## B<sub>2</sub>Nb<sub>2</sub>Ta in P4/mbm, +1.5% (001) biaxial strain
r2SCAN results
average DOS within approximately ±0.2 eV of the Fermi level: 0.270 states/eV per atom
strain energy E<sub>s</sub>: 9.423 meV/atom
average in-plane stress (σ<sub>xx</sub> + σ<sub>yy</sub>)/2 (tensile > 0): 7.952 GPa